formula & system & method & remark & result \\
\hline
Ru(0001), with a quarter layer of O in hcp hollows (2×2) & F atom (bonded to S, and to Ru of the surface; one of 2 alike) of intact adsorbed SF4, coverage 0.99 per nm² & r²SCAN ΔSCF on r²SCAN+rVV10 geometries & its lab check passed, but had no case like this; at best metastable, as a reacted form is lower; a bond of the surface opens & binding energy of the F 1s photoemission line (zero at the Fermi level, calibrated using one measured line) 683.88 eV \\
fluorinated monoclinic HfO2(001), with 7.6 bridging F per nm² & F atom (in C5HF6O2; bonded to C; F-C 1.32 Å; one of 2 alike) of reacted hexafluoroacetylacetone (enol) (split into C5HF6O2 (on Hf) and H (on O)), coverage 0.95 per nm² & HSE06 ΔSCF on r²SCAN+rVV10 geometries & its lab check passed, but had no case like this; one of several forms of this termination; the surface is metastable, as it has a lower form; other products may be lower & F 1s binding energy (referenced to the vacuum level of the adsorbate-free surface, calibrated to one measured line) 694.25 eV \\
In2O3(111) (bixbyite, clean surface) & F atom (in ClF; bonded to Cl) of reacted ClF3 (split into ClF2 (on In and O) and F (on In)), coverage 0.56 per nm² & PBEsol ΔSCF on r²SCAN+rVV10 geometries & its lab check passed, but had no case like this; other products may be lower; less sure, as electrons probably drifted into a level that the hole pulls down & F 1s binding energy (referenced to the vacuum level of the adsorbate-free surface, calibrated to one measured line) 690.49 eV \\
clean, distorted cubic TaN(100) surface & F atom (bonded to B, and to Ta of the surface; one of 2 alike) of intact adsorbed BF3, coverage 0.65 per nm² & r²SCAN ΔSCF on r²SCAN+rVV10 geometries & its lab check passed, but had no case like this; the thin slab distorts; the surface is metastable, as it has a lower form; the slab is probably too thin, so it may be 0.4 eV off & binding energy of the F 1s photoemission line (zero at the Fermi level, calibrated using one measured line) 687.05 eV \\